Simulation summary

With PBE+U, we obtain for O5SiSrV (space group C2/c, monoclinic) a net spin moment of 0.12 μB/atom.